Calculated properties

LDA predicts that Ca₃CdF₄Cl₄ [Pm, monoclinic] (remark: doubtful: it includes the strain energy of another functional's geometry) has a ΔE_mix vs. R3̄m CdFCl and R3̄m CaFCl of -5.397 meV per atom.
LC-ωPBE predicts that CaCd₃F₄Cl₄ [Pm, monoclinic] (remark: doubtful: it includes the strain energy of another functional's geometry) has a ΔE_mix vs. R3̄m CdFCl and R3̄m CaFCl of -3.122 meV per atom.